formula, space group, method, remark, result
Pb3Zr5P, P63/mcm, r2SCAN, -, plasma frequency 2.50 eV; square root of the mean-square Fermi velocity 3.25 ×10⁵ m/s; ρλ 26.8 ×10⁻¹⁶ Ω m²; minimum unscreened plasma frequency 2.20 eV; highest plasma frequency ωp in any direction 3.02 eV; resistivity scaling figure of merit ρλ for the best axis 19.0 ×10⁻¹⁶ Ω m²
CaSrBaBr6, P-31c, r2SCAN+rVV10, -, NN Ca–Br separation 2.88 angstrom; NN Sr–Br separation 3.03 angstrom; NN Ba–Br separation 3.21 angstrom
CaLaPt10Sb2, R-3, r2SCAN, -, unscreened free-electron (Drude) plasma energy 2.43 eV; unscreened plasma energy (minimum over polarisation directions) 2.28 eV; first (lowest) plasmon energy 12.35 eV; solar absorptance αs (opaque) 40 %; visible light transmittance of a 10 nm film 18 %; hyperbolic window width 0.00 eV
CaBa2, R-3m, r2SCAN, "metallic, and in good metals electrons carry most of the heat", "ratio of bulk to shear moduli (K/G) 2.73; longitudinal wave velocity 2.21 km/s; shear sound velocity 1.10 km/s; Debye-averaged speed of sound 1.23 km/s; Debye temperature θD 94 K; κL,min 0.16 W/m·K"
Ni7Fe2, P-31m, r2SCAN, -, unscreened free-electron (Drude) plasma energy 6.23 eV; unscreened plasma energy (minimum over polarisation directions) 5.95 eV; first (lowest) plasmon energy 11.74 eV; LSPR quality factor −ε′/ε″ (λ = 633 nm) 0.47; solar absorptance αs (opaque) 30 %; visible light transmittance of a 10 nm film 18 %
ZnAuTi6, Pm-3, r2SCAN, -, "volume dependence of the magnetic moment, ∂ln m/∂ln V 3.83; B 128 GPa"
Pt2PdY2, P4/mbm, r2SCAN, -, unscreened free-electron (Drude) plasma energy 4.11 eV; first (lowest) plasmon energy 10.49 eV; solar absorptance αs (opaque) 43 %; visible light transmittance of a 10 nm film 27 %; hyperbolic window width 0.00 eV; mean imaginary part of the interband dielectric function from 800 to 2500 nm 32
In2Pd3P, Cmcm, r2SCAN, -, volume 17.9 Å^3/atom